Calculated properties

[transition-state theory with Eckart tunneling on PBE0-D3(BJ)//ωB97X-D3(BJ)] gas-phase proton-transfer reaction Ta(CH3)Cl4 + HCl → TaCl5 + CH4 (remark: the same calculation in ωB97M-V missed its lab check on rates): log10 of the high-pressure-limit rate constant (cm³ molecule⁻¹ s⁻¹) at 100 °C = -17.0, log10 of the high-pressure-limit rate constant (cm³ molecule⁻¹ s⁻¹) at 200 °C = -16.3, log10 of the high-pressure-limit rate constant (cm³ molecule⁻¹ s⁻¹) at 300 °C = -15.8, log10 of the high-pressure-limit rate constant (cm³ molecule⁻¹ s⁻¹) at 400 °C = -15.4
[transition-state theory with Eckart tunneling on PBE0-D3(BJ)//ωB97X-D3(BJ)] gas-phase abstraction SiH(N(CH3)2)3 + H → SiH(N(CH2)(CH3))(N(CH3)2)2 + H2: log10 of the high-pressure-limit rate constant (cm³ molecule⁻¹ s⁻¹) at 100 °C = -10.7, log10 of the high-pressure-limit rate constant (cm³ molecule⁻¹ s⁻¹) at 200 °C = -10.6, log10 of the high-pressure-limit rate constant (cm³ molecule⁻¹ s⁻¹) at 300 °C = -10.5, log10 of the high-pressure-limit rate constant (cm³ molecule⁻¹ s⁻¹) at 400 °C = -10.4
[transition-state theory with Eckart tunneling on PW6B95-D3(BJ)//ωB97X-D3(BJ)] ligand-exchange pathway from SiH(CH3)3 + GeH4 to SiH2(CH3)2 + GeH3CH3 in the gas phase (remark: not checked against measurements): log10 of the high-pressure-limit rate constant (cm³ molecule⁻¹ s⁻¹) at 100 °C = -57.8, log10 of the high-pressure-limit rate constant (cm³ molecule⁻¹ s⁻¹) at 200 °C = -48.4, log10 of the high-pressure-limit rate constant (cm³ molecule⁻¹ s⁻¹) at 300 °C = -42.3, log10 of the high-pressure-limit rate constant (cm³ molecule⁻¹ s⁻¹) at 400 °C = -37.9
[transition-state theory with Eckart tunneling on ωB97M-V//ωB97X-D3(BJ)] gas-phase proton-transfer reaction AlH(CH3)F + HF → AlHF2 + CH4 (remark: this method missed its lab check on rates; overstated, as the saddle lies below the reactants): log10 of the high-pressure-limit rate constant (cm³ molecule⁻¹ s⁻¹) at 100 °C = -10.4, log10 of the high-pressure-limit rate constant (cm³ molecule⁻¹ s⁻¹) at 200 °C = -10.9, log10 of the high-pressure-limit rate constant (cm³ molecule⁻¹ s⁻¹) at 300 °C = -11.2, log10 of the high-pressure-limit rate constant (cm³ molecule⁻¹ s⁻¹) at 400 °C = -11.4